LAK on r²SCAN geometries run on amorphous InGaZnO4 (cooled at 3 K/ps), Ga atom (bonded to 4 O; 3.78 Å from the defect) at interstitial H (charge -1; as a hydroxyl; nearest metals Ga at 2.3 Å, Ga at 2.5 Å, In at 2.7 Å, In at 2.9 Å and Ga at 2.9 Å) (remark: such values missed their lab check; a learned potential made the glass; it may ionize in a larger cell; metals trap two of the electrons, and in HSE06 such forms are almost never as stable as charge +1; includes a lasting rearrangement of the glass) finished: nuclear quadrupole coupling constant C_Q of ⁷¹Ga = 22.7 MHz